Calculations on CsCuO2 (Cmcm) (+1.5% biaxial strain in the (001) plane, other dimensions held) with TPSS (remark: doubtful) yield a hole effective mass (harmonic mean over directions) of 2.331 mₑ.